{"compound": "In2AlAs3", "space_group": "P3m1", "system": "neutral vacant In site (site 2 of 2), calculated in a cell of 24 atoms", "method": "PBE", "mean outward displacement of first-shell atoms from the defect site [Å]": -0.277, "largest displacement of a host atom [Å]": 0.320}
{"compound": "WMo3N4", "space_group": "P-6m2", "system": "(11-20) surface, 7.1 Å film", "method": "PBE", "electronic DOS in a window of about ±0.2 eV centered on the Fermi energy [states/eV per atom]": 0.587}
{"compound": "BiSbSTe2", "space_group": "R3m", "system": "sheet, 1 layer", "method": "MS2", "remark": "doubtful", "valence band maximum below the vacuum level [eV]": 4.97}
{"compound": "Bi2Sb2SeSTe4", "system": "sheet", "method": "HSE06", "valence band maximum below the vacuum level [eV]": 5.48}